crystal  space group  functional  strongest infrared line between 770 and 1250 cm⁻¹ [cm⁻¹]  share of the strongest infrared line between 770 and 1250 cm⁻¹ in the strength of all [%]  strength of the strongest infrared line between 770 and 1250 cm⁻¹ [km/mol per formula unit]  strength per volume of all the infrared lines between 770 and 1250 cm⁻¹ [km/mol per Å³]
monoclinic Li<sub>3</sub>B<sub>5</sub>O<sub>9</sub>  P2<sub>1</sub>, no. 4  r2SCAN  865  8  1314  74.25